(111)-oriented Mn3GaN surface (space group Pm-3m), Mn3Ga-terminated, with N beneath and, on the other side, N-terminated, with Mn3Ga beneath | DFT-r2SCAN | average surface energy of the two slab faces: 1.49 J/m2 | azimuthally averaged mean surface stress (tensile > 0): 1.3 N/m
BaMg3TiN4 (space group Cm), vacant Ti site (VTi) | r2SCAN with HSE06 band edges (remark: further charges may be stable) | (+1/+2) CTL above the VBM: 1.16 eV | (+1/+2) CTL below the CBM: 2.17 eV | (-2/+1) CTL above the VBM: 1.45 eV | (-2/+1) CTL below the CBM: 1.88 eV | (-3/-2) CTL above the VBM: 1.60 eV | (-3/-2) CTL below the CBM: 1.72 eV
CdGaSbSe (space group R3m), O replacing Sb (OSb) | r2SCAN+rVV10 with HSE06 band edges | (-1/+1) CTL above the VBM: 0.64 eV | (-1/+1) CTL below the CBM: 0.32 eV
(110)-oriented GdBiO4 surface (space group C2/c), O-terminated, with Bi beneath | DFT-r2SCAN | surface energy per unit area: 1.1 J/m2
β-Ga2Se3 (space group Cc), small electron polaron | DFT-r2SCAN (remark: no self-trapped carrier was found) | polaron self-trapping energy: 0.00 eV
HfO2 (space group Pca21), La on Hf's site next to Zr on Hf's site | DFT-HSE06 (remark: the host may rearrange around La_Hf–Zr_Hf(+1); the host may rearrange around La_Hf(+1)) | association energy (La_Hf^{•} + Zr_Hf^{×} → (La_Hf–Zr_Hf)^{•}, energy cost of separating the pair): -0.01 eV
Mg2HfO4 (space group C2/m), N replacing O (NO), site 4i at 0.45 0 0.21, in the growth that favours it most | r2SCAN with HSE06 band edges | formation energy in the +1 charge state with the Fermi level at the valence band maximum: 1.07 eV | formation energy in the 0 charge state with the Fermi level at the valence band maximum: 2.08 eV | formation energy in the -1 charge state with the Fermi level at the valence band maximum: 4.44 eV
Bi2Ge3O9 (space group P6_3/m), Sn replacing Bi (SnBi) | r2SCAN with HSE06 band edges | (0/+1) CTL above the VBM: 1.89 eV | (0/+1) CTL below the CBM: 2.64 eV | (-1/0) CTL above the VBM: 2.24 eV | (-1/0) CTL below the CBM: 2.29 eV
(10-11)-oriented Bi10Te3 surface (space group R-3m), Bi-terminated, with Te, Bi, Bi, Bi, Bi, Te, Bi, Bi and Bi beneath | r2SCAN+rVV10 | work function φ: 4.2 eV
Cu2AlBS4 (space group I-4), H at an interstitial site (H_i) | r2SCAN with HSE06 band edges | no-phonon line energy for electron trapping by the defect in charge state +1: 1.70 eV | Franck–Condon relaxation energy on electron trapping by the +1 charge state: 1.64 eV
Pd0.254Cu0.746 (space group Fm-3m), disordered solid solution | DFT-r2SCAN | average volume per atom: 12 A^3/atom
(0001)-oriented Hf5Si3 surface (space group P6_3/mcm), Hf3Si3-terminated, with 2 Hf beneath | DFT-r2SCAN | work function φ: 4.2 eV
TeSe2 (space group R-3m, no. 166), Dy on the Te site, in the growth that favours it most | r2SCAN+rVV10 with HSE06 band edges | formation energy with the Fermi level at midgap: 0.59 eV
SiC, Hf migration by the interstitial mechanism, 4H, charge +4 | RPA+ on HSE06's orbitals (remark: this method missed its lab check) | activation energy for migration in the (0 0 1) plane: 2.14 eV
(010)-oriented CaCrO3 surface (space group Pnma), O-terminated, with Cr beneath, from the bulk band edges | DFT-HSE06 | ionisation energy: 7.2 eV
berlinite (AlPO4) (space group P3_121), vacant O site (VO), site 6c at 0.12 0.71 0.27, in the growth that favours it most | r2SCAN with HSE06 band edges (remark: further charges may be stable) | formation energy with the Fermi level at midgap: 1.54 eV